| crystal | symmetry | functional | result |
|---|---|---|---|
| TiNbMoAl intermetallic | F-43m, cubic | r2SCAN meta-GGA | formation energy per atom -0.28 eV atom⁻¹ |
| LiCdZn2F8 | C2/m | HSE06 hybrid DFT | theoretical band gap in one spin channel 6.90 eV |
| Ca2NiRhGe2 (calcium nickel rhodium germanide) | P-4m2, tetragonal | r2SCAN meta-GGA | real part of the relative permittivity at 633 nm 0.71; imaginary part of the dielectric function at 633 nm 14 |
| Mg2SeS | I-42d, tetragonal | r2SCAN meta-GGA | energy offset between the first and second valence bands 0.00 eV |
| YAgTe2O8 | I-4, tetragonal | r2SCAN meta-GGA | electron effective mass m* 0.40 m_e |
| C6H10N3O11P2Tb | C2/c, monoclinic | r²SCAN+rVV10 | effective mass of electrons at an angle of 4° to the crystallographic c axis 8.2 m_e; m_e* (4° from a*) 21 m_e; electron effective mass along b 30 m_e |
| TiNbPt2 intermetallic | P4/mmm, tetragonal | r2SCAN meta-GGA | minimum Ti–Pt interatomic distance 2.78 Å; shortest Nb–Nb distance 2.81 Å |
| Y3RuZn intermetallic | Fmmm, orthorhombic | r2SCAN meta-GGA | interband imaginary permittivity ε″ at 3 eV 13; interband imaginary permittivity ε″ at 5 eV 6.2 |
| Hg2SnI2 (mercury tin iodide) | Cmmm, orthorhombic | r²SCAN+rVV10 | PDOS(E_F) of mercury 5d orbitals per eV per atom of Hg 0.002; PDOS(E_F) of tin 5s orbitals per eV per atom of Sn 0.032; PDOS(E_F) of tin 5p orbitals per eV per atom of Sn 0.12; PDOS(E_F) of iodine 5p orbitals per eV per atom of I 0.027 |
| KTlHgF6 (potassium thallium mercury fluoride) | P312, trigonal | r2SCAN meta-GGA | mercury 5d occupation number per atom 9.9; normalized first moment of the occupied Hg 5d projected density of states about the VBM -3.41 eV; fluorine 2p occupation number per atom 5.7; normalized first moment of the occupied F 2p projected density of states about the VBM -1.87 eV |
| In2UBr4F2 | C2/m, monoclinic | r²SCAN+rVV10 | average Bader volume of In 30.5 Å³; average Bader volume of U 19.2 Å³; average Bader volume of Br 35.4 Å³; average Bader volume of F 16.6 Å³ |
| Ir3Ga intermetallic | Imm2, orthorhombic | r2SCAN meta-GGA | interband imaginary permittivity ε″ at 0.5 eV 47; interband imaginary permittivity ε″ at 0.75 eV 50; interband imaginary permittivity ε″ at 1 eV 40; interband imaginary permittivity ε″ at 1.25 eV 37; interband imaginary permittivity ε″ at 1.5 eV 44; interband imaginary permittivity ε″ at 2 eV 32 |